a collision-limit estimate on ωB97M-V//PBE0-D3(BJ) run on gas-phase reaction Si(SiH3)F3 → SiF3 + SiH3 (remark: not checked against measurements) finished: upper bound on log10(k∞/s⁻¹) at 200 °C = -20.4, upper bound on log10(k∞/s⁻¹) at 300 °C = -13.7, upper bound on log10(k∞/s⁻¹) at 400 °C = -9.0
r2SCAN+rVV10 run on N-covered Mo(110) at a coverage of 4.8 N atoms/nm², starting from the clean surface, periodic surface cell, 0.84 nm² in area finished: mean Bader charge of added N bonded to 3 Mo = -1.28 e, ⟨d(N–Mo)⟩ for added N bonded to 3 Mo = 1.958 Å
r2SCAN+rVV10 run on free-standing (100) slab of monoclinic (P21/c) HfO₂ with 6 cation layers, per face and per 27 Å² cell: 1 O exchanged, each for 2 Cl (remark: not checked against measurements) finished: ⟨q_Bader⟩ of cations in cation layer 1 (surface layer = 1, average of both faces) = 2.55 e, ⟨q_Bader⟩ of cations in cation layer 2 (surface layer = 1, average of both faces) = 2.65 e, ⟨q_Bader⟩ of cations in cation layer 3 (surface layer = 1, average of both faces) = 2.65 e
HSE06 on r2SCAN geometries run on amorphous InGaZnO4, Zn atom (bonded to 4 O; 3.64 Å from the defect) at an O vacancy holding two H (charge 0; as two H on metals; the missing O was bonded to 3 In and 1 Zn; nearest metals Zn at 1.9 Å, In at 2.2 Å, In at 2.2 Å, In at 2.3 Å and Zn at 3.0 Å) (remark: such values missed their lab check; a learned potential made the glass) finished: ⁶⁷Zn C_Q = 48.9 MHz
transition-state theory on rev-vdW-DF2//r2SCAN+rVV10 run on bare W(110) surface, reaction Ru(PhEt)(Et-chd) → C16H21Ru* + H* (by C-H scission; Ru(PhEt)(Et-chd) = (1-ethyl-1,4-cyclohexadiene)(ethylbenzene)ruthenium), at a gas pressure of 10 Pa, in a 1.13 nm² simulation cell (remark: this method missed its lab check on sticking probabilities; crowded by its periodic images; the adsorbed molecule has a nearly broken bond) finished: Arrhenius activation energy of the surface reaction starting from the adsorbed state at 250 °C = 0.28 eV, log10 of the forward rate constant from the adsorbed state (s⁻¹) at 250 °C = 11.2
RPBE//rev-vdW-DF2 run on reaction star-C4* → CCC* + C* on Ru/Si-terminated CsCl-type RuSi(110), star-C4: three bare carbon atoms around a fourth (remark: not checked against measurements) finished: reaction energy at infinite separation of the adsorbed species = 0.12 eV
PBEsol on rescaled r2SCAN geometries run on Au in Fm3̄m, freestanding NW (wire axis ∥ [100], D = 1.56 nm), 45 atoms per unit cell (remark: not checked against measurements) finished: formation energy per atom relative to the parent bulk crystal at 0 K = 0.358 eV atom⁻¹, excess energy normalized by the nominal surface area at 0 K = 1.30 J m-2
ωB97M-V//ωB97X-D3(BJ) run on gas-phase dissociative ionization e⁻ + Mo(allyl)(CO)2 → Mo(CO)2 + allyl⁺ + 2 e⁻ (remark: not checked against measurements; a ground state's spin is unsure) finished: thermochemical reaction threshold ΔE(0 K) = 11.00 eV
ωB97M-V/SMD//B3LYP-D4 run on intermediate in the aqueous cleavage of the Si-H bond of Si-H at a corner of a ten-atom cage cut from silicon and capped with H, as on a (111) face (a cluster model of silicon) by water, 3 further explicit waters, in pure water, associative path; at this point: adduct finished: Si(central)–H(leaving) Wiberg index = 0.89, charge of the central Si in Knizia's intrinsic atomic orbital scheme = 0.42 e, charge of the departing H atom in the intrinsic atomic orbital basis = -0.15 e, Wiberg bond index (WBI) for the new Si-O bond = 0.39
PBEsol + dilute-defect thermodynamics run on Al₃Ni₅ in Cmmm, Ni vacancy, Wyckoff multiplicity 4, point symmetry 2mm, axes chosen so that b > a (remark: the same calculation in r2SCAN missed its lab check on diffusion in compounds) finished: effective formation energy at 300 °C in the stoichiometric crystal = 1.00 eV, effective formation energy at 300 °C with 0.2 at.% excess Al = 0.84 eV, effective formation energy at 300 °C with 0.2 at.% excess Ni = 1.17 eV
PBE0-D3(BJ)//ωB97X-D3(BJ) run on gas-phase dissociative electron attachment e⁻ + Cu(OH)(dmap) → Cu(OH)⁻ + dmap, dmap: 1-dimethylamino-2-propoxo (remark: not checked against measurements) finished: thermochemical reaction threshold ΔE(0 K) = 2.22 eV
ωB97M-V/SMD//B3LYP-D4 run on third transition state in the aqueous cleavage of the Si-O bond of Si(OSiH3)3-OSiH3 (a cluster model of SiO2) by acid hydrolysis with H3O⁺, 3 further explicit waters, etchant at 1 mol/L, associative path; at this point: Si-O breaks finished: Si(central)–O(leaving) Wiberg index = 0.21, charge of the central Si in Knizia's intrinsic atomic orbital scheme = 1.92 e, charge of the departing O atom in the intrinsic atomic orbital basis = -0.86 e
r²SCAN run on amorphous 1:1:4 indium-gallium-zinc oxide, O atom (bonded to 2 In and 2 Zn; 1.88 Å from the defect) at interstitial H (charge +1; as a hydroxyl; nearest metals Zn at 2.4 Å, Ga at 2.5 Å, Zn at 2.7 Å, Zn at 2.7 Å and Zn at 2.7 Å) (remark: such values missed their lab check; a learned potential made the glass; includes a lasting rearrangement of the glass) finished: ¹⁷O quadrupolar coupling constant C_Q = 3.11 MHz, quadrupolar asymmetry parameter η_Q = 0.24
optB88-vdW//r2SCAN+rVV10 run on bare Ru(0001) surface, reaction Hf(NMe2)4 → Hf(NMe2)3* + NMe2* (Hf(NMe2)4 = tetrakis(dimethylamido)hafnium) at a full inhibitor layer of CF3COOH (bound by CF3COOH → C2O2F3* + ½ H2; 6.3 per nm²), 1.57 nm² of surface per supercell (remark: not checked against measurements; from a constrained structure, not a true saddle; its electronic state is in doubt; the inhibitors move aside, over an unknown barrier) finished: apparent activation energy relative to the separated reactants = 5.23 eV, shift of the transition-state energy by the inhibitor, inhibited less uninhibited surface, each at its best site = 7.79 eV
CCSD(T)//ωB97X-D3(BJ) run on the gas-phase dissociative ionization e⁻ + MgH(vinyl) → Mg(vinyl) + H⁺ + 2 e⁻ (remark: not checked against measurements) finished: thermochemical reaction threshold ΔE(0 K) = 16.59 eV
r2SCAN+rVV10//rev-vdW-DF2 run on decomposition step of surface-bound cyclic C(CH₃)CH₂CH₂CH₂CH₂ to cyclic C(CH₃)CH₂CH₂CH₂CH plus adsorbed H on Ir(211) (remark: the same calculation in rev-vdW-DF2 missed its lab check) finished: intrinsic activation energy of the surface step, from the adsorbed reactant = 0.00 eV